Computed values

## RbCsMgCl<sub>4</sub> (rubidium cesium magnesium chloride) (space group I4mm, No. 107)
GGA-PBEsol results
elastic constant C33: 38.60 GPa
elastic constant C44: 5.63 GPa
Poisson's ratio (Hill average): 0.297
longitudinal speed of sound in a polycrystal: 3.341 km/s
transverse speed of sound in a polycrystal: 1.795 km/s
elastic Debye temperature: 193.2 K

## AgNa<sub>2</sub>YCl<sub>6</sub> (silver sodium yttrium chloride) (space group R3, No. 146)
r²SCAN results
elastic constant C33: 38.93 GPa
elastic constant C44: 8.53 GPa
Poisson's ratio (Hill average): 0.366
longitudinal speed of sound in a polycrystal: 3.656 km/s
transverse speed of sound in a polycrystal: 1.679 km/s
elastic Debye temperature: 191.1 K

## CaSb<sub>2</sub>SnO<sub>6</sub> (space group R3, No. 146)
r²SCAN results
elastic constant C33: 73.07 GPa
elastic constant C44: 20.96 GPa
Poisson's ratio (Hill average): 0.305
longitudinal speed of sound in a polycrystal: 4.444 km/s
transverse speed of sound in a polycrystal: 2.356 km/s
elastic Debye temperature: 308.2 K

## intermetallic AlW<sub>2</sub>Mo<sub>5</sub> (space group I4/mmm, No. 139)
GGA-PBEsol results
elastic constant C33: 368.0 GPa
elastic constant C44: 112.9 GPa
Poisson's ratio (Hill average): 0.314
longitudinal speed of sound in a polycrystal: 5.862 km/s
transverse speed of sound in a polycrystal: 3.050 km/s
elastic Debye temperature: 409.3 K

## SrAuPtSi<sub>2</sub> (strontium gold platinum silicide) (space group I-4m2, No. 119)
GGA-PBEsol results
elastic constant C33: 177.0 GPa
elastic constant C44: 58.56 GPa
Drude plasma energy (mean over directions): 5.329 eV
Drude plasma energy (in the basal plane): 5.273 eV
Drude plasma energy (along c): 5.438 eV
resistivity times mean free path, ρλ (mean over directions): 12.67 10⁻¹⁶ Ω m²

## LaZrPt<sub>2</sub>Ge<sub>2</sub> (lanthanum zirconium platinum germanide) (space group P-3m1, No. 164)
GGA-PBEsol results
elastic constant C33: 154.7 GPa
elastic constant C44: 46.22 GPa
Drude plasma energy (mean over directions): 3.559 eV
Drude plasma energy (in the basal plane): 3.284 eV
Drude plasma energy (along c): 4.054 eV
resistivity times mean free path, ρλ (mean over directions): 19.89 10⁻¹⁶ Ω m²

## intermetallic Mg<sub>4</sub>RhZn (space group P4/mmm, No. 123)
GGA-PBEsol results
elastic constant C33: 60.87 GPa
elastic constant C44: 60.88 GPa
Drude plasma energy (in the basal plane): 5.783 eV
resistivity times mean free path, ρλ (mean over directions): 13.85 10⁻¹⁶ Ω m²
resistivity times mean free path, ρλ (in the basal plane): 14.99 10⁻¹⁶ Ω m²
resistivity times mean free path, ρλ (along c): 12.02 10⁻¹⁶ Ω m²

## Al<sub>5</sub>P<sub>2</sub>AsSb<sub>2</sub> (space group R3m, No. 160)
GGA-PBEsol results
elastic constant C33: 134.2 GPa
elastic constant C44: 30.68 GPa
Poisson's ratio (Hill average): 0.273
Vickers hardness (empirical estimate): 5.413 GPa
longitudinal speed of sound in a polycrystal: 5.702 km/s
transverse speed of sound in a polycrystal: 3.184 km/s

## Cd<sub>4</sub>SnSe<sub>5</sub> (cadmium tin selenide) (space group I4/mmm, No. 139)
GGA-PBEsol results
elastic constant C33: 121.9 GPa
elastic constant C44: 24.78 GPa
Poisson's ratio (Hill average): 0.319
longitudinal speed of sound in a polycrystal: 3.860 km/s
transverse speed of sound in a polycrystal: 1.989 km/s
elastic Debye temperature: 233.1 K

## intermetallic LaAu<sub>3</sub>Cu<sub>2</sub> (space group P6/mmm, No. 191)
GGA-PBEsol results
elastic constant C33: 184.2 GPa
elastic constant C44: 40.88 GPa
Drude plasma energy (mean over directions): 5.168 eV
Drude plasma energy (in the basal plane): 4.100 eV
Drude plasma energy (along c): 6.820 eV
resistivity times mean free path, ρλ (mean over directions): 11.16 10⁻¹⁶ Ω m²

## SrYAu2Ga2 (space group P-3m1)
GGA-PBEsol results
elastic constant C33: 84.02 GPa
elastic constant C44: 27.19 GPa
Poisson's ratio (Hill average): 0.270
longitudinal speed of sound in a polycrystal: 3.668 km/s
transverse speed of sound in a polycrystal: 2.060 km/s
elastic Debye temperature: 242.3 K

## BaRh2Cu3 (space group P6/mmm)
GGA-PBEsol results
elastic constant C33: 236.1 GPa
elastic constant C44: 55.15 GPa
Poisson's ratio (Hill average): 0.337
longitudinal speed of sound in a polycrystal: 4.364 km/s
transverse speed of sound in a polycrystal: 2.165 km/s
elastic Debye temperature: 286.2 K

## LaCuRhGe2 (space group I-4m2)
GGA-PBEsol results
elastic constant C33: 159.4 GPa
elastic constant C44: 48.87 GPa
Drude plasma energy (mean over directions): 4.458 eV
Drude plasma energy (in the basal plane): 3.858 eV
Drude plasma energy (along c): 5.464 eV
resistivity times mean free path, ρλ (mean over directions): 12.20 10⁻¹⁶ Ω m²

## CaRuIrAs<sub>2</sub> (calcium ruthenium iridium arsenide) (space group I-4m2, No. 119)
GGA-PBEsol results
elastic constant C33: 45.31 GPa
elastic constant C44: 21.06 GPa
Drude plasma energy (mean over directions): 3.947 eV
Drude plasma energy (in the basal plane): 3.421 eV
Drude plasma energy (along c): 4.828 eV
resistivity times mean free path, ρλ (mean over directions): 16.85 10⁻¹⁶ Ω m²

## AuSr2N (space group R3m)
GGA-PBEsol results
elastic constant C33: 93.45 GPa
elastic constant C44: 27.47 GPa
Poisson's ratio (Hill average): 0.286
longitudinal speed of sound in a polycrystal: 3.446 km/s
transverse speed of sound in a polycrystal: 1.885 km/s
elastic Debye temperature: 219.2 K

## Cs<sub>3</sub>RbNa<sub>2</sub>Sb<sub>2</sub> (cesium rubidium sodium antimonide) (space group P3m1, No. 156)
GGA-PBEsol results
elastic constant C33: 16.60 GPa
elastic constant C44: 7.71 GPa
Poisson's ratio (Hill average): 0.241
longitudinal speed of sound in a polycrystal: 2.444 km/s
transverse speed of sound in a polycrystal: 1.427 km/s
elastic Debye temperature: 134.7 K

## NaAlS<sub>2</sub> (sodium aluminum sulfide) (space group R3m, No. 160)
GGA-PBEsol results
elastic constant C33: 121.2 GPa
elastic constant C44: 19.99 GPa
Poisson's ratio (Hill average): 0.269
longitudinal speed of sound in a polycrystal: 6.417 km/s
transverse speed of sound in a polycrystal: 3.609 km/s
elastic Debye temperature: 456.9 K

## CaPdNiP2 (space group I-4m2)
GGA-PBEsol results
elastic constant C33: 232.4 GPa
elastic constant C44: 71.28 GPa
Poisson's ratio (Hill average): 0.297
longitudinal speed of sound in a polycrystal: 5.977 km/s
transverse speed of sound in a polycrystal: 3.213 km/s
elastic Debye temperature: 432.1 K

## Zr<sub>3</sub>VIn<sub>2</sub>C<sub>2</sub> (zirconium vanadium indium carbide) (space group P3m1, No. 156)
GGA-PBEsol results
elastic constant C33: 240.6 GPa
elastic constant C44: 86.04 GPa
Poisson's ratio (Hill average): 0.223
longitudinal speed of sound in a polycrystal: 5.929 km/s
transverse speed of sound in a polycrystal: 3.539 km/s
elastic Debye temperature: 456.4 K

## SrGeF<sub>6</sub> (strontium hexafluorogermanate) (space group R-3, No. 148)
HSEsol+SOC results
elastic constant C33: 26.04 GPa
elastic constant C44: 15.47 GPa
Poisson's ratio (Hill average): -0.108
longitudinal speed of sound in a polycrystal: 2.431 km/s
transverse speed of sound in a polycrystal: 1.801 km/s
elastic Debye temperature: 223.2 K

## intermetallic Pt<sub>9</sub>MgAl<sub>2</sub> (space group P-3m1, No. 164)
r²SCAN results
elastic constant C33: 387.6 GPa
elastic constant C44: 81.18 GPa
Poisson's ratio (Hill average): 0.326
longitudinal speed of sound in a polycrystal: 4.556 km/s
transverse speed of sound in a polycrystal: 2.316 km/s
elastic Debye temperature: 314.3 K

## intermetallic WMoPt<sub>4</sub> (space group P4/mmm, No. 123)
GGA-PBEsol results
elastic constant C33: 447.3 GPa
elastic constant C44: 120.3 GPa
Poisson's ratio (Hill average): 0.310
longitudinal speed of sound in a polycrystal: 4.847 km/s
transverse speed of sound in a polycrystal: 2.542 km/s
elastic Debye temperature: 343.1 K

## ScY3Ga2N6 (space group P3m1)
GGA-PBEsol results
elastic constant C33: 124.4 GPa
elastic constant C44: 48.97 GPa
Poisson's ratio (Hill average): 0.376
longitudinal speed of sound in a polycrystal: 5.880 km/s
transverse speed of sound in a polycrystal: 2.623 km/s
elastic Debye temperature: 357.3 K

## CdMgC<sub>2</sub>N<sub>4</sub> (space group R-3m, No. 166), periodic 1/1 multilayer
vdW-DF results
elastic constant C33: 290.2 GPa
elastic constant C44: 9.27 GPa
Poisson's ratio (Hill average): 0.371